First-principles data

When a freestanding (001)-oriented HfO2 thin film 6 cation layers thick, cut from the ferroelectric orthorhombic Pca2_1 phase (cerium substituted for hafnium in the surface cation layer on the negative polar side, 1 per 52 Å² (1×2) cell, each cell with 2 OH⁻ added on the positive side and 2 H⁺ on the negative, polar axis along c) is calculated with PBEsol on r2SCAN+rVV10 geometries (remark: not checked against measurements), the solution energy (taking up fluorite CeO2 and giving off monoclinic HfO2) is -0.464 eV per Ce.